Calculated properties

When AlLi2BS4 (I-4, No. 82) is calculated with r²SCAN (remark: doubtful: it includes the strain energy of another functional's geometry), the energy of mixing from LiBS2 and LiAlS2 in the I-42d structure is 25.91 meV/atom.